DFT results

HISS run on RbCdInCl6 in P312, no. 149, (11-20) facet, 10.0 Å thick film finished: ionisation energy = 8.88 eV
DFT (r2SCAN) run on SrRhGe2Si in I4mm, no. 107, neutral Si_Ge center, 25-atom host supercell, chemical potentials taken from the elemental phases finished: E_form = -0.02 eV
optB88-vdW run on CoSnPb in P4/mbm, no. 127 finished: density of states N(E) averaged over approximately E_F ± 0.4 eV = 0.775 states/eV per atom
optB88-vdW run on Ag3TeS3 in P2_1/m, no. 11 finished: cell volume per atom = 23.8 Å³ per atom